crystal & case & method & remark & result \\
\hline
H interstitial near Si3N4 on both polar faces of Al0.25Ga0.75N & 1.2 Å into the Al0.25Ga0.75N from interface 1, the metal face, (0001), of Al0.25Ga0.75N against Si3N4, bonded to 1 N at charge +1, bonded to 2 Al + 1 Ga at charge -1 & TASK & one site in one model; its depth differs with its charge; the same calculation in HSE06 missed its lab check & +1/-1 CTL relative to the Al0.25Ga0.75N VBM 2.59 eV \\
vacant O site near the boundary between Al2O3 and Al0.25Ga0.75N(0001) & 1.1 Å deep in a-Al2O3 on N-face Al0.25Ga0.75N (000-1), interface 2, 3 Al neighbours & HISS & one site in one model; a metastable level in HSE06; a nearby site is lower; a lower state of another sort isn't counted; the defect moves or rebonds away from this site; a lower structure may be missing; the same calculation in HSE06 missed its lab check & +2/+1 CTL relative to the Al0.25Ga0.75N VBM 2.30 eV \\